Computed values

| Formula | Symmetry | Case | Functional | Remark | Binding energy (positive if they attract) (Ta_Hf(-4) + Zr_Hf(0) → Ta_Hf–Zr_Hf(-4)) [eV] |
|---|---|---|---|---|---|
| HfO2 | Pca21 | Ta on Hf's site next to Zr on Hf's site | PBE0 | some electrons of Ta_Hf–Zr_Hf(-4) may be the host's own; some electrons of Ta_Hf(-4) may be the host's own | 0.20 |